First-principles data

## ZrGe3 (Cmcm)
DFT-r2SCAN results
mean energy of a set of vacancies: 0.37 eV

## SrCd3GeS6 (Cc), (001) surface
DFT-r2SCAN results
surface energy: 0.47 J/m2

## Ti4Sn2C3 (R-3m)
DFT-r2SCAN results
net magnetic moment: 0.00 μB/atom

## Mn2FeRh2Pd2Pb (Pmmn)
DFT-r2SCAN results
net magnetic moment: 0.00 μB/atom

## CsC6 (P63/mmc)
DFT-r2SCAN results
density: 3.58 g/cm³
energy above competing phases: 5 meV/atom
cohesive energy: 6.70 eV/atom
states at Fermi level: 0.22 per eV per atom

## Ag39Te4 (P-42m)
r²SCAN+rVV10 results
remark: with most of the surface rearranged
mean surface energy of the equilibrium shape: 0.65 J/m²
share of the equilibrium shape on its main form of face: 50 %
flatness of the equilibrium shape: 2.45
elongation of the equilibrium shape: 1
sphericity of the equilibrium shape: 0.81
formation energy of a 5 nm particle: 0.131 eV per atom

## Ir2BeSi (P4/mmm)
DFT-PBEsol results
net magnetic moment: 0.00 μB/atom

## LuPtB3 (Cmcm)
DFT-r2SCAN results
calculated band gap: 0.00 eV

## HfTi2N3 (Pnma)
DFT-r2SCAN results
shear modulus: 179 GPa
Young's modulus: 442 GPa

## Na2Ni2Mo3O12 (P212121)
r²SCAN+U results
bulk modulus: 64 GPa

## Mo2ReAsTe3 (P-1), (010) surface, slab: large
RPBE results
adsorption energy of H by RPBE: -0.23 eV
adsorption energy of Cl by RPBE: -0.69 eV
adsorption energy of H less that of Cl by RPBE: 0.45 eV

## Cu7O4 (R-3m), (10-11) surface, slab: large
DFT-r2SCAN results
adsorption energy of H2O by r2SCAN: -0.67 eV

## BaZn4S5 (P213)
DFT-HSE06 results
calculated least direct gap: 3.14 eV

## CrTi4N5 (I4/mmm)
DFT-r2SCAN results
density: 5.55 g/cm³
energy above competing phases: 16 meV/atom
cohesive energy: 6.33 eV/atom
states at Fermi level: 0.35 per eV per atom

## Li4CdGe2Te2Se5 (P1)
r²SCAN+rVV10 results
net magnetic moment: 0.00 μB/atom

## Dion–Jacobson CsBa2Ta3O10
DFT-r2SCAN results
volume: 15.6 Å³/atom